Simulation summary

[HSE06 hybrid DFT] RhIn₄ [P4/mmm], (001) slab, thickness t = 17.9 Å (remark: doubtful: it includes the strain energy of another functional's geometry): surface energy γ = 0.6 J m⁻²
[SCAN+rVV10] LuSbI₆ [C2], 2D form, 3-layer slab: IP = 6.4 eV
[r2SCAN meta-GGA] Mo₄BSi [P4/mcc], (101) slab, thickness t = 9.2 Å: density of states within about 0.2 eV of the Fermi energy = 0.537 states/eV per atom
[DFT (PBEsol)] RbPbSbCl₆ [P312], neutral H interstitial (Hᵢ), relative to the pure elements, supercell of 27 atoms: formation energy E_f = 1.3 eV
[HSEsol] PuTe [Fm-3m], (110) surface, 8.7 Å film (remark: doubtful: this k-mesh is coarse for a metal): workfunction = 3.3 eV
[HISS] dinickel silicide, thin (100)-oriented layer, ≈8-Å-thick layer: calculated band gap = 0.0 eV
[rigid-ion Morse (force field)] Ba₄SrCaO₆ [C2/m]: compression modulus = 65 GPa
[SCAN] ordered Hf₀.₅Ti₀.₅Cr₂ [F-43m], neutral Hf-on-Cr antisite defect (Hf_Cr), relative to the pure elements, supercell of 24 atoms (remark: doubtful: it includes the strain energy of another functional's geometry): formation energy E_f = 1.3 eV
[DFT-LDA] ScPd5In2 [I4/mmm], neutral In vacancy, 32-atom cell: density of states within about 0.4 eV of the Fermi energy = 0.394 states/eV per atom
[MACE-MPA-0 (machine-learned potential)] HfGe₄SiN₈ [R3m], O atom occupying a N lattice site (O_N) (next to 1 Si), 1 out of 32: substitutional energy = -2.9 eV
[DFT (PBEsol)] Sr2CuSb [I4/mmm]: V/N = 29 Å³/atom
[AM05] chalcopyrite AGSe, Cd atom occupying an Ag lattice site (Cd_Ag), 1 out of 8 (remark: doubtful: it includes the strain energy of another functional's geometry): substitutional energy = 0.2 eV